DFT results

GeSiC2 (space group P-4m2) / GFN1-xTB (tight binding) / reciprocal of the direction-averaged inverse hole effective mass 0.650 m_e